rev-vdW-DF2 gives PtSeCl (Pmmn) an E_exfol of 17.7 meV Å⁻².